Compound & Symmetry & Method & Remark & Result & measured \\
\hline
Ag2 Ba2 Hf1 Se5 & C2/m, monoclinic & HSE06 & - & calculated smallest valence-to-conduction band separation at the same k-point 1.33 eV; calculated E$_{g}$ (with SOC) 0.93 eV; crystallographic density D$_{x}$ 6.54 g/cm3; E$_{compound}$ − E$_{competing}$ phases 30 meV/atom & - \\
Ca1 Nb2 O6 & Pm-3, cubic & HSE06 & - & calculated smallest valence-to-conduction band separation at the same k-point 3.26 eV; calculated E$_{g}$ (with SOC) 3.22 eV & - \\
Ba3 Cl2 Cs1 Ga5 Se10 & P1, triclinic & HSE06 & - & calculated smallest valence-to-conduction band separation at the same k-point 3.47 eV; calculated E$_{g}$ (with SOC) 3.33 eV & - \\
ordered Mg$_{0.75}$Zn$_{0.25}$S & P-43m, cubic & HSE06 & - & calculated smallest valence-to-conduction band separation at the same k-point 4.15 eV & - \\
NaScSe2 & R-3m & HSE06 & - & calculated smallest valence-to-conduction band separation at the same k-point 3.05 eV; calculated E$_{g}$ (with SOC) 2.01 eV & - \\
Nd2 O4 Pt1 & I4/mmm, tetragonal & HSE06 & 4f levels left out & calculated smallest valence-to-conduction band separation at the same k-point 2.39 eV & - \\
R-Nb$_{2}$O$_{5}$ & - & HSE06 & - & calculated smallest valence-to-conduction band separation at the same k-point 4.54 eV; calculated E$_{g}$ (with SOC) 3.86 eV; crystallographic density D$_{x}$ 4.53 g/cm3; E$_{compound}$ − E$_{competing}$ phases -74 meV/atom & Nb2O5 (orthorhombic, Pbam): band gap 3.5 eV; Nb2O5 (phase not stated): band gap 3.4 eV (approximate), density 4.568 g/cm³ (single crystal, specific gravity, crystals from hydrosulphate fusion) \\
Sn1 Sr2 & Pnma, orthorhombic & HSE06+D3 & - & calculated smallest valence-to-conduction band separation at the same k-point 0.27 eV; calculated E$_{g}$ (with SOC) 0.25 eV; crystallographic density D$_{x}$ 4.59 g/cm3; E$_{compound}$ − E$_{competing}$ phases -71 meV/atom & density 4.29 g/cm³ (NiSiTi type, X-ray diffraction) \\
BiGaSe3 & Ama2 & HSE06 & - & calculated smallest valence-to-conduction band separation at the same k-point 1.99 eV; calculated E$_{g}$ (with SOC) 1.48 eV & - \\
Cu1 La1 S1 Te1 & P2$_{1}$/c, monoclinic & HSE06 & - & calculated smallest valence-to-conduction band separation at the same k-point 1.05 eV; calculated E$_{g}$ (with SOC) 0.85 eV & - \\
Cd2 O3 Zn1 & Cmc2$_{1}$, orthorhombic & HSE06 & - & calculated smallest valence-to-conduction band separation at the same k-point 1.42 eV; calculated E$_{g}$ (with SOC) 1.40 eV; crystallographic density D$_{x}$ 6.38 g/cm3; E$_{compound}$ − E$_{competing}$ phases 14 meV/atom & - \\
Co2 O16 P5 & P2/c, monoclinic & HSE06 & - & calculated smallest valence-to-conduction band separation at the same k-point 0.46 eV; crystallographic density D$_{x}$ 2.72 g/cm3; E$_{compound}$ − E$_{competing}$ phases 89 meV/atom & - \\
O4 Te1 Zn1 & P2/c, monoclinic & HSE06 & - & calculated smallest valence-to-conduction band separation at the same k-point 3.09 eV; calculated E$_{g}$ (with SOC) 2.78 eV & - \\
Ga4 In2 O9 & P-3c1, trigonal & r2SCAN & - & calculated smallest valence-to-conduction band separation at the same k-point 2.76 eV & - \\
As1 Na1 Zn1 & P4/nmm, tetragonal & HSE06 & - & calculated smallest valence-to-conduction band separation at the same k-point 1.24 eV; calculated E$_{g}$ (with SOC) 1.14 eV & - \\
Ga1 N2 Y1 & Pna2$_{1}$, orthorhombic & HSE06 & - & calculated smallest valence-to-conduction band separation at the same k-point 3.61 eV; crystallographic density D$_{x}$ 5.43 g/cm3; E$_{compound}$ − E$_{competing}$ phases 177 meV/atom & - \\
Al1 Ga2 In1 O6 & C2/c, monoclinic & r2SCANh & - & calculated smallest valence-to-conduction band separation at the same k-point 3.75 eV; calculated E$_{g}$ (with SOC) 3.71 eV; crystallographic density D$_{x}$ 5.74 g/cm3; E$_{compound}$ − E$_{competing}$ phases 40 meV/atom & - \\
γ-Sn$_{3}$N$_{4}$ & - & HSE06 & - & calculated smallest valence-to-conduction band separation at the same k-point 1.64 eV; calculated E$_{g}$ (with SOC) 1.64 eV & band gap 1.55 eV (γ, spinel), band gap 1.6 eV (γ, spinel, direct, approximate) \\
Ga2 O5 Zn2 & P6$_{3}$/mmc, hexagonal & HSE06 & - & calculated smallest valence-to-conduction band separation at the same k-point 3.04 eV & - \\
As2 Ge1 Te4 & R-3m, rhombohedral & HSE06 & - & calculated smallest valence-to-conduction band separation at the same k-point 0.68 eV & - \\
Cu1 K1 Pt1 Se5 & P2$_{1}$/m, monoclinic & HSE06 & - & calculated smallest valence-to-conduction band separation at the same k-point 2.00 eV & - \\
Ga2SnTe & I-42d & HSE06 & - & calculated smallest valence-to-conduction band separation at the same k-point 0.58 eV; calculated E$_{g}$ (with SOC) 0.38 eV & - \\
rocksalt PbSe & - & HSE06 & - & calculated smallest valence-to-conduction band separation at the same k-point 0.75 eV; calculated E$_{g}$ (with SOC) 0.18 eV & smallest direct gap 0.29 eV (rocksalt, 300 K), band gap 0.26 eV (NaCl type, at L) \\
PbFCl-type PrOCl & - & HSE06 & 4f levels left out & calculated smallest valence-to-conduction band separation at the same k-point 5.92 eV & - \\